First-principles data

Compound & Symmetry & Case & Method & Remark & Result \\
\hline
Mg$_2$AgInTe$_4$ & I-42m & Ga substituting for In, sublattice concentration 1/4 & r2SCAN0+SOC & - & theoretical maximum gap around the Fermi energy 2.684 eV; theoretical E$_{LUMO}$ − E$_{HOMO}$ 2.684 eV \\
TiTa$_2$Te$_4$ & C2/m & - & PET-OMat-S (machine-learned potential) & without LO-TO splitting & highest Γ-point phonon frequency 242 cm-1 \\